First-principles data

Si_Mo substitutional defect at the coincidence-site interface of tetragonal-phase MoSi2(110) and N-terminated TiN(111) (single antisite per 0.71 nm², domain-matched 4:9 in surface cells, rotated 0.1°, residual strain of 0.9% and 0.6% in the TiN) was studied in RPBE (remark: the same calculation in r2SCAN missed its lab check; an idealized interface, with no sites tried inside the TiN; the fracture surfaces are metastable), where its Rice–Wang ΔW_sep per antisite atom, antisite on the TiN fracture surface (negative = embrittling) equals -1.83 eV.
Within r2SCAN, Si substituting for Co at the coincidence interface of Si-terminated CoSi2(111) with bcc Ta(110) (one antisite atom per 1.22 nm², matched at 5:8 surface cells, rotated by 24.7°, Ta strained by 0.5% and -1.5%) (remark: this method missed its lab check; an idealized interface, with no sites tried inside the Ta; the conductor would break within itself first) is found to have a Rice-Wang change in the work of separation per antisite atom, antisite on the Ta fracture surface (negative if embrittling) of -1.03 eV and a change in the work of separation per area (antisite atom on the Ta fracture surface) of -0.13 J/m².
Si substituting for Co at the coincidence interface of Si-terminated CoSi2(111) with N-terminated WC-type TaN(0001) (one antisite atom per 0.86 nm², matched at 7:12 surface cells, rotated by 10.9°, TaN strained by -2.2% and -2.2%) was studied in RPBE (remark: the same calculation in r2SCAN missed its lab check; an idealized interface, with no sites tried inside the TaN; a lower structure may exist; the clean interface may be only metastable; the conductor would break within itself first; the fracture surfaces are metastable), where its Rice–Wang ΔW_sep per antisite atom, antisite on the TaN fracture surface (negative = embrittling) equals -0.85 eV.
Within RPBE, Ru substituting for Al at the coincidence interface of RuAl(110) with Ti-terminated TiN(111) (one antisite atom per 1.64 nm², matched at 13:21 surface cells, rotated by 11.3°, TiN strained by 1.7% and -1.2%) (remark: the same calculation in r2SCAN missed its lab check; an idealized interface, with no sites tried inside the TiN; the conductor would break within itself first) is found to have a Rice–Wang ΔW_sep per antisite atom, antisite on the RuAl fracture surface (negative = embrittling) of 0.48 eV.
Si substituting for Ni at the metastable form of the coincidence interface of Si-terminated NiSi2(111) with O-terminated α-quartz SiO2(0001) (single antisite per 0.88 nm², domain-matched 7:4 in surface cells, rotated 19.1°, residual strain of 2.4% and 2.4% in the SiO2) was studied in r2SCAN (remark: this method missed its lab check; an idealized interface, with no sites tried inside the SiO2; the partner has distorted; the clean interface may be only metastable; the fracture surfaces are metastable; the conductor would break within itself first; the bare oxygen-rich face may have a lower form), where its Rice–Wang ΔW_sep per antisite atom, antisite on the NiSi2 fracture surface (negative = embrittling) equals -0.96 eV and its areal change in work of separation, antisite atom on the NiSi2 fracture surface equals -0.17 J/m2.
Si substituting for Ni at the coincidence interface of Si-terminated NiSi2(111) with Ta-terminated WC-type TaN(0001) (single antisite per 0.88 nm², domain-matched 7:12 in surface cells, rotated 10.9°, residual strain of -1% and -1% in the TaN) was studied in r2SCAN (remark: this method missed its lab check; an idealized interface, with no sites tried inside the TaN; the host has moments that may be an artifact; the conductor would break within itself first), where its Rice–Wang ΔW_sep per antisite atom, antisite on the TaN fracture surface (negative = embrittling) equals -0.17 eV and its areal change in work of separation, antisite atom on the TaN fracture surface equals -0.03 J/m2.
Within RPBE, Ti substituting for Si at the coincidence interface of C54 TiSi2(001) with bcc Ta(110) (one antisite atom per 1.18 nm², matched at 6:15 surface cells, rotated by 10.7°, Ta strained by 1.6% and 0.2%, with a the shortest axis and c the longest) (remark: the same calculation in r2SCAN missed its lab check; an idealized interface, with no sites tried inside the Ta; the conductor would break within itself first) is found to have a Rice–Wang ΔW_sep per antisite atom, antisite on the TiSi2 fracture surface (negative = embrittling) of 0.07 eV.
Within PBEsol, Si substituting for Co at the Σ5 (310)[001] symmetric tilt grain boundary in fluorite CoSi2 (one antisite atom per 0.89 nm²) (remark: not checked against measurements; the fracture surfaces are metastable) is found to have a Rice-Wang change in reversible work of separation per antisite atom (negative if embrittling), antisite atom at its energetically preferred site on either cleaved surface of -1.01 eV.